C3H9IPb (space group P2_1/m) by PET-OMAD-S+D3(BJ) (machine-learned potential) => lowest optical phonon frequency at Γ (imaginary shown as negative) -82.33 cm^-1
CrSi (space group P213), -4.5% uniaxial strain along [110] by r²SCAN => N(E) within ~0.2 eV of EF 0.979 states/eV per atom, ΔE vs. the undeformed cell 27.72 meV per atom, uniaxial stress σ (positive in tension) -16.50 GPa
ScZn5 (space group P6/mmm) by MACE-MPA-0 (machine-learned potential) => lowest optical phonon frequency at Γ (imaginary shown as negative) 32.44 cm^-1
Ti3Nb4N7 (space group R-3m), 6 GPa by PBEsol => volume per atom 10 A^3/atom
Sc3Ga (space group Pm-3m) by LDA => N(E) within ~0.2 eV of EF 1.600 states/eV per atom, Fermi velocity averaged over the Fermi surface 1.970 10⁵ m/s
C10H6Tl2F4N4 (space group C2/m), 4 GPa by HSE06+D3(BJ) (remark: doubtful) => hole effective mass mh* harmonically averaged over directions 2.022 m_0
Y5As4Te (space group Immm) by r²SCAN => volume per atom 26 A^3/atom
Mg3Sc2Co2 (space group C2/m) by PET-OMat-S (machine-learned potential) => volume per atom 19 A^3/atom
K3MnCl5 (space group I4/mcm) by PET-OMat-S (machine-learned potential) => Voigt–Reuss–Hill shear modulus 6.33 GPa, VRH Young's modulus 16.40 GPa, C11 18.51 GPa, C12 8.77 GPa, C13 11.20 GPa, C33 21.81 GPa
Pd5AuSb (space group P4/mmm) by PBEsol => bulk elastic modulus 169 GPa
PdSBr (space group C2/m), under biaxial strain of +3% in the (001) plane by HSE06 => calculated min. direct gap 1.793 eV
C7H6FN3O4S2 (space group P1), under biaxial strain of -1.2% in the (001) plane by optPBE-vdW => calculated band gap 3.5 eV
SrNi2Ga2 (space group I4/mmm) by PBEsol => bulk elastic modulus 68 GPa
Ca2MoO5 (space group C2), under biaxial strain of -1.5% in the (001) plane by PBEsol => volume per atom 14 A^3/atom
Si4H8N2S2 (space group C2/c), under biaxial strain of -3% in the (100) plane by HSE06 => calculated band gap 4.4 eV
Co3Zn4 (space group R-3m), using the Ir3Zn4 cell parameters by HISS (remark: doubtful: a control may not isolate what it is meant to, or may not be quite as described) => magnetization M 0.8 Bohr magnetons per atom
Pb2Ge3 (space group R3m) by HSE06 => calculated band gap 0.0 eV
boron antimonide (BSb) (space group P4_2/mnm) by r²SCAN => cell parameter a 6.426 Å, lattice parameter c 3.710 Å, calculated density 5.748 g/cm³, average nearest-neighbour interatomic distance 2.256 Å
SnSeTe, freestanding sheet, isotropic in-plane strain of +1% by r2SCAN+rVV10 => electron affinity χ 5.7 eV
Bi2CN2O2 (space group P6_3/mmc) by GAM => volume per atom 16 A^3/atom
RhCoAl2 (space group Pm-3m) by PET-OMat-S (machine-learned potential) => volume per atom 13 A^3/atom
Mo3PtS7Te (space group Pm), +1.2% strain applied along the [100] axis by r2SCAN+D3(BJ) => N(E) within ~0.4 eV of EF 0.144 states/eV per atom, ΔE vs. the undeformed cell 1.291 meV per atom, uniaxial stress σ (positive in tension) 1.801 GPa
manganese(II) sulfide (MnS) (space group P6_3/mmc) by LDA => N(E) within ~0.2 eV of EF 0.496 states/eV per atom, Fermi velocity averaged over the Fermi surface 2.324 10⁵ m/s, maximum local spin moment 2.595 μB; vs measured: MnS (α, Fm-3m): ordered moment = 5 μB (for Mn, 4.2 K)
ZrNb3Si2 (space group Fmm2), under biaxial strain of +2% in the (010) plane by r²SCAN => N(E) within ~0.2 eV of EF 0.650 states/eV per atom, ΔE vs. the undeformed cell 13.67 meV per atom, direction-averaged in-plane stress σip (positive for tension) 6.609 GPa
ordered Hf0.5Zr0.5V2 (space group Cm) by PBEsol => N(E) within ~0.4 eV of EF 1.810 states/eV per atom
C6H16Al2Cl4N2 (space group P-1), 1 GPa by HSE06+D3(BJ) => volume per atom 10 A^3/atom
AgSeO3 (space group P2_1/m), using the AgTeO3 cell parameters by PBEsol (remark: doubtful) => hole effective mass mh* harmonically averaged over directions 3.190 m_0
CO2 (space group P42/mnm) by r2SCAN+D3(BJ) => Voigt–Reuss–Hill shear modulus 4.69 GPa, VRH Young's modulus 12.03 GPa, C11 10.61 GPa, C12 7.76 GPa, C13 8.22 GPa; vs measured: CO2 (solid, Pa-3): Young's modulus = 13.12 GPa (80 K)
OsGaO4 (space group P2_1/c), under biaxial strain of +1% in the (100) plane by PBEsol => N(E) within ~0.4 eV of EF 0.564 states/eV per atom, ΔE vs. the undeformed cell 2.502 meV per atom, direction-averaged in-plane stress σip (positive for tension) 4.021 GPa
Ba2SrWSe6 (space group C2/m) by SG4 => volume per atom 29 A^3/atom
M'-YTaO4 (space group P2/c), +3.6% shear strain between [010] and [001] by r²SCAN => electron effective mass m* 1.73 m_0
Cd5ZnSSe5 (space group P3m1), under biaxial strain of -2% in the (0001) plane by SevenNet-0 (machine-learned potential) => volume per atom 28 A^3/atom